Computed values

1T-zirconium diselenide by r²SCAN+D3(BJ) => atomic volume 26 Å³/atom
ordered Mg0.5Cd0.5S(010) surface [Pmmn], 7.9 Å film by hybrid DFT (HSE06) => computed energy gap 2.2 eV
Co2Fe8Si [C2/m] by DFT (r2SCAN) => total magnetic moment per atom 2.1 μB per atom
Al3CuPd2La3 [P31m] by DFT (r2SCAN) => density of states within about 0.4 eV of the Fermi energy 0.499 states/eV per atom
RhIr4(10-11) surface [R-3m], 9.3 Å film by mBEEF => work function φ 5.4 eV
RhPdZnGa [P4mm] by HSE12 => computed energy gap 0.0 eV
Cu2GaAlO4 [Pmma], neutral Ga vacancy, 32-atom cell, from the pure elements by DFT (r2SCAN) => ΔE_f 7.0 eV
TaTi2SiGe5 [C2] by DFT (r2SCAN) => atomic volume 16 Å³/atom
potassium niobate (KNbO3) [Amm2], silicon incorporated on the oxygen sublattice (6-fold site), 1 in 18 by DFT (r2SCAN) (remark: doubtful: differences from other cells or methods may come from unequal k-meshes, smearings or other settings) => largest single-site spin moment (m_max) 0.711 Bohr magnetons
Bi2PtSr6 [P-62m] by DFT (PBEsol) => computed energy gap 0.0 eV
Ni2La3Si3(001) surface [Cmcm], 7.6 Å film by DFT (r2SCAN) => density of states within about 0.2 eV of the Fermi energy 1.239 states/eV per atom
Cu2CdSnS4 [Pmn21] by HISS => computed occupied-unoccupied gap 1.905 eV